With harmonic transition-state theory on RPBE//rev-vdW-DF2, we obtain for SiH2CH2CHCH2_ad → SiHCH2CHCH2_ad + H_ad on RhSi(011) (MnP-type, Si-terminated, axes b < a < c) (remark: no saddle was found on the path) a log₁₀ of the forward rate constant kf (s⁻¹) at 200 °C of 9.6, a log₁₀ of the forward rate constant kf (s⁻¹) at 300 °C of 10.4, a log₁₀ of the forward rate constant kf (s⁻¹) at 400 °C of 11.0 and a log₁₀(k_−1/s⁻¹), reverse step, per site with θ = 1 for each reacting adsorbate, T = 300 °C of 7.4.
Calculations on the reaction cyclo[C(C)CCC(CC)CHCH]* → cyclo[C(C)CCC(C)CHCH]* + C* on Ru(10-15) with harmonic transition-state theory on optB88-vdW//rev-vdW-DF2 (remark: the same calculation in rev-vdW-DF2 missed its lab check on barriers) yield a log₁₀ of the forward rate constant kf (s⁻¹) at 200 °C of -4.7, a log₁₀ of the forward rate constant kf (s⁻¹) at 300 °C of -1.6, a log₁₀ of the forward rate constant kf (s⁻¹) at 400 °C of 0.6 and a log₁₀(k_−1/s⁻¹), reverse step, per site with θ = 1 for each reacting adsorbate, T = 300 °C of 0.4.
Calculations on the dissociation of adsorbed Ti(NH3)I into adsorbed Ti(NH2)I and H on the N/Ti-terminated TiN(100) surface with harmonic transition-state theory on rev-vdW-DF2 (remark: this method missed its lab check on barriers) yield a log₁₀ of the forward rate constant kf (s⁻¹) at 200 °C of 8.8, a log₁₀ of the forward rate constant kf (s⁻¹) at 300 °C of 9.3, a log₁₀ of the forward rate constant kf (s⁻¹) at 400 °C of 9.6 and a log₁₀(k_−1/s⁻¹), reverse step, per site with θ = 1 for each reacting adsorbate, T = 300 °C of 2.1.
With harmonic transition-state theory on rev-vdW-DF2, we obtain for the reaction CH2NH* → CH2* + NH* on Ir(111) (remark: this method missed its lab check on barriers) a log₁₀ of the forward rate constant kf (s⁻¹) at 200 °C of -0.6, a log₁₀ of the forward rate constant kf (s⁻¹) at 300 °C of 2.0, a log₁₀ of the forward rate constant kf (s⁻¹) at 400 °C of 3.8, a log₁₀(k_−1/s⁻¹), reverse step, per site with θ = 1 for each reacting adsorbate, T = 300 °C of 0.2 and a log10 of the reactive uptake coefficient per gas-surface collision at T = 300 °C of -0.3.